DFT results

Compound & System & Method & Remark & Result \\
\hline
additional N atom in a-Ta4N5 & one structural model, bottleneck (highest saddle) of the easiest percolating pathway, distances to Ta: 1.87, 1.93, 2.06 Å, zero-point energy neglected & RPBE on rescaled r2SCAN geometries & not checked against measurements; the glass itself settled at a site, which makes this unsure; a most stable site has a host atom moved to another place, and a lower one may have been missed; an unconverged hop may be higher; exchange with the host's own atoms wasn't searched, and may be easier; for H in metallic glasses such barriers are mostly above the measured ones; a learned potential made the glass & activation energy of diffusion 3.35 eV \\
Ga-O cleavage by HF(aq) in a model of Ga silicate (cluster: [Ga(OH)3-OSi(OH)3]⁻) & 3 extra explicit H2O, [etchant] = 1 M, incoming ligand coordinates to the metal first & LC-ωPBE-D3(BJ)/SMD//B3LYP-D4 & this method missed its lab check; the change with temperature is unreliable; the metal has fewer neighbors than in many solids, so may react far more easily than its film; the metal may hold too few waters; ωB97M-V's barriers on metals are below measured ones; forms with a further bridge, which can be much lower, were left out & log10 of the Eyring rate per bond in s⁻¹ (80 °C, 1 mol/L of etchant) 4.1 \\
reaction intermediate of Ta(CH3)3Cl2 + AlH3 → TaH(CH3)3Cl + AlH2Cl (ligand exchange, gas phase) & 2S+1 = 1, both reactant-side and product-side bonds present & ωB97X-D3(BJ) & - & entropy at 298 K and 1 bar relative to the separated reactants -157.2 J/(mol K); Ta-Al distance (additional bond between the two reactants) 3.09 Å; Ta-Al Mayer bond order (additional bond between the two reactants) 0.23; total Hirshfeld charge on the first reactant's atoms 0.07 e \\
an isolated pair of neutral Rh and Ta atoms & lowest electronic state found, spin-unrestricted & scalar-relativistic r2SCAN & - & expectation value of S² (1.4 Å apart) 2.01; expectation value of S² (1.5 Å apart) 2.01; expectation value of S² (1.6 Å apart) 2.02; expectation value of S² (1.8 Å apart) 2.02; expectation value of S² (2 Å apart) 2.02 \\
bare (0001)-oriented ruthenium surface & surface Ru atom (bonded to H and 9 Ru; level with the adsorbate-free surface's top heavy atom; one of 2 alike) beside reacted MeCHO (split into C2H3O (on Ru) and H (on Ru)), adsorption density 0.99 nm⁻² & r2SCAN+rVV10 & other products may be lower & bond length Ru-H 1.94 Å; shortest bond length Ru-Ru 2.56 Å; longest bond length Ru-Ru 2.77 Å \\
gaseous WF3Cl2 & name: dichlorotrifluorotungsten & ωB97X-D3(BJ) & - & shortest W-F distance (center to ligand) 1.820 Å; longest W-F distance (center to ligand) 1.891 Å; shortest W-Cl distance (center to ligand) 2.225 Å; longest W-Cl distance (center to ligand) 2.293 Å; Cl-W-Cl angle 93 degrees; smallest Cl-W-F angle 91 degrees \\
near-interfacial H_i defect in a heterostructure of a-Al2O3 on bixbyite In2O3(001) & 7.3 Å into the bixbyite In2O3 from interface 1, bonded to 1 O at charge +1, bonded to 2 In at charge -1 & HISS & one site in one model; shallow levels aren't counted; its depth differs with its charge & stable charge across the gap of bixbyite In2O3 1 e \\
O vacancy in an a-Al2O3 stack contacted on both sides by TiN(001) electrodes & distance to the outermost electrode plane 6.8 Å, interface 2, in am-Al2O3, coordination 3 Al, sheet density 8.6×10¹³ cm⁻² & HSE & one site in one model & charge state at the electrode's Fermi level 0.00 e; number of Bader electrons that the electrode gains from the defect 0.00; shortest distance across the vacancy, Al-Al 2.50 Å \\
Si(111) capped by a monolayer of Cl, one on each topmost Si & etch step (*Si)2SiCl2 + Cl2(g) → (*Si)SiCl3 + *SiCl (Cl2 breaking the Si-Si back bond; once the site has reacted with 1 Cl2), 1.15 nm² surface cell & HSE06-D3(BJ)//r2SCAN+rVV10 & not checked against measurements; a ligand bridges two atoms, which the equation doesn't show; an adsorbed atom starts beneath the surface; includes the strain of a crowded layer; other bonds change too & reaction energy (from the separated reactants to the product) -0.50 eV \\
amorphous Si3N4 surface with 4.3 NH2 nm⁻² and 4.3 NH nm⁻² & reaction [C5H7O2]* + Ru(C6H6)(chd) → [C5H7O2]Ru(C6H6)* + chd (Ru(C6H6)(chd) = (benzene)(1,3-cyclohexadiene)ruthenium) at a full inhibitor layer of acetylacetone (enol) (bound by Hacac + NH2* → C5H7O2* + NH3; 3.4 per nm²), 1.16 nm² supercell & HSE06-D3(BJ)//r2SCAN+rVV10 & not checked against measurements; from a constrained structure, not a true saddle; its edge-sharing tetrahedra may be unusually reactive; one patch of a glass that a learned potential made; the products lie above the transition state; the slab has a lower form & transition-state energy (relative to the separated reactants) 2.38 eV \\
amorphous In-Ga-Zn oxide (In:Ga:Zn = 1:3:2) & Ga atom (bonded to 4 O at 1.80 to 1.93 Å), defect-free, quenched sample 2 & HSE06 on r2SCAN geometries & such values missed their lab check; a learned potential made the glass & quadrupole coupling C_Q of ⁷¹Ga 28.3 MHz \\
wurtzite Al0.67Sc0.33N with B on 16.7% of the cation sites & (0001) film at 0% biaxial strain, one quasi-random Al24Sc16B8N48 cell, uniform polarization reversal through the layered hexagonal structure & r²SCAN & not checked against measurements & switching barrier 235.4 meV per formula unit; energy of the reversed state relative to the start, with the dopants left in place 27.9 meV per formula unit \\
low-density amorphous InGaZnO4 (4.75 g/cm³) & Ga atom (neighbours O at 1.82, 1.83, 1.86 and 1.92 Å; nearest metal In at 2.97 Å; 4.2 Å from the defect) at an O vacancy (charge +1; the missing O was bonded to 1 In, 1 Ga and 1 Zn; nearest metals In at 1.7 Å, Zn at 1.9 Å, Ga at 2.7 Å, Zn at 2.9 Å and Zn at 3.6 Å) & LAK on r2SCAN geometries & not checked against measurements; a learned potential made the glass; the isotropic part lacks core polarization; this form is never the stable one in HSE06 & isotropic ⁶⁹Ga hyperfine coupling 80.1 MHz; principal ⁶⁹Ga hyperfine value (smallest in size) 76.3 MHz; principal ⁶⁹Ga hyperfine value (middle in size) 76.7 MHz; principal ⁶⁹Ga hyperfine value (largest in size) 87.3 MHz \\
bare (100)-oriented TiN surface & ordered monolayer of the thiol C6H6S (R-SH → RS* + ½ H2, R = phenyl), 3.2 × 10¹⁴ molecules/cm², 2 per cell & r2SCAN+rVV10 on rev-vdW-DF2 geometries & not checked against measurements & reaction energy per molecule (from the uncoated surface and the gas, negative if favourable) -1.88 eV; work function of the uncoated surface 2.79 eV \\
fcc Cu(111) – a-W2C – fcc Cu(111) junction, a-W2C melt-quenched and about 10 Å thick & mean of 3 small samples, listed from the bottom up, close-packed rows parallel, the two leads twinned & r2SCAN + Landauer transport & this method missed its lab check on sharp joins of pure metals; a learned potential made the glass & specific resistance 2.40 fΩ m² \\
wurtzite AlN with Lu on 8.33% of the cation sites & (0001) film at -3% biaxial strain, one quasi-random Al44Lu4N48 cell, uniform polarization reversal through the layered hexagonal structure & r2SCAN+rVV10 & not checked against measurements & switching barrier 661.7 meV per formula unit; energy of the reversed state relative to the start, with the dopants left in place 0.3 meV per formula unit; spontaneous polarization (half the charge switched along c) 143.6 μC/cm² \\